Computed values

We ran rev-vdW-DF2 on CH3C(C)OH adsorbed on the Rh (111) facet and found that its closest C(ads)–Rh(surf) contact is 1.97 Å, its longest carbon-carbon bond length in the adsorbate is 1.49 Å, its C–H bond length in the adsorbate is 1.10 Å, its C–O bond length in the adsorbate is 1.34 Å and its O–H bond length in the adsorbate is 0.99 Å.